When gaseous Ga(OiPr)2 (name: diisopropoxogallium) is calculated with PBE0-D3(BJ)//ωB97X-D3(BJ) (remark: not checked against measurements), the vertical ionization energy is 7.70 eV, the adiabatic ionization energy is 6.81 eV, the vertical electron affinity is 1.35 eV, the adiabatic electron affinity is 2.18 eV and the anion vertical detachment energy is 2.67 eV.